Computed values

At the r2SCAN level, GeSi2 [Imm2] ((001) plane strained biaxially by +0.8%) shows a softest optical mode frequency at q = 0 (negative if unstable) of 109.9 cm-1.
At the PBE level, ordered Mg2Si0.5Ge0.5 [R-3m] (+1.6% biaxial strain parallel to (0001), zero out-of-plane strain) shows a softest optical mode frequency at q = 0 (negative if unstable) of 93.46 cm-1.
At the MACE-MPA-0 (machine-learned potential) level, Zn5Sc [P6/mmm] shows a softest optical mode frequency at q = 0 (negative if unstable) of 32.48 cm-1.
At the PBE+D3(BJ) level, ordered AlSe0.5S0.5 [P-6m2] shows a softest optical mode frequency at q = 0 (negative if unstable) of 24.59 cm-1 and an orientationally averaged electronic relative permittivity ε_r,∞ of 6.415.
According to MACE-MPA-0 (machine-learned potential), a two-dimensional (2D) nanosheet of BiAgPCl has a softest optical mode frequency at q = 0 (negative if unstable) of -39.62 cm-1.
At the PET-OMAD-S (machine-learned potential) level, Pb2MgTeO6 [Fm-3m] ((001) plane strained biaxially by +0.75%) shows a softest optical mode frequency at q = 0 (negative if unstable) of -145.1 cm-1.
At the PW91 level, RbLaCuO3 [Imm2] shows a softest optical mode frequency at q = 0 (negative if unstable) of -105.5 cm-1.
At the PET-MAD-S 1.6 (machine-learned potential) level, LaTlCs2Cl6 [Fm-3m] shows a softest optical mode frequency at q = 0 (negative if unstable) of -46.61 cm-1.
At the PBEsol level, sphalerite (zinc monosulfide) (uniaxial strain ∥ [111]: -0.75%) shows a softest optical mode frequency at q = 0 (negative if unstable) of 281.8 cm-1, an orientationally averaged electronic relative permittivity ε_r,∞ of 6.063, a polarization-averaged long-wavelength refractive index of 2.462 and an optical anisotropy Δn (n_e − n_o) of -0.010. In experiments on unstrained ZnS (cubic, F-43m), the refractive index is 2.3 (at 1060 nm, 298 K). In experiments on unstrained ZnS (wurtzite, P63mc), the size of the birefringence is 0.004 (single crystal, at 1400 nm). In experiments on unstrained ZnS (zincblende, F-43m), the electronic permittivity is 5.07.
At the MACE-MPA-0 (machine-learned potential) level, NbNiAl2 [I-4m2] (-1.5% biaxial strain in the (001) plane) shows a softest optical mode frequency at q = 0 (negative if unstable) of 120.8 cm-1.
According to LDA, L12 lanthanum tristannide (uniaxial strain ∥ [001]: +1.5%) has a softest optical mode frequency at q = 0 (negative if unstable) of 46.92 cm-1.
At the PBEsol level, diamond (carbon) (+5.4% shear, axes [110] and [001]) shows a softest optical mode frequency at q = 0 (negative if unstable) of 1239 cm-1, an orientationally averaged electronic relative permittivity ε_r,∞ of 5.890 and a polarization-averaged long-wavelength refractive index of 2.427. As measured, unstrained C (diamond, Fd-3m) has an electronic permittivity of 5.66 (square of refractive index) and a refractive index of 2.42 (at 514.5 nm).